Computed values

| Crystal | Symmetry | Case | Method | Calculated E_gap [eV] |
|---|---|---|---|---|
| tetragonal MnPd | P4/mmm, no. 123 | +0.75% strain applied along the [001] axis | optB86b-vdW | 0.00 |
| orthorhombic Ca2GeO4 | Ama2, no. 40 | - | DD-RSH-CAM | 6.90 |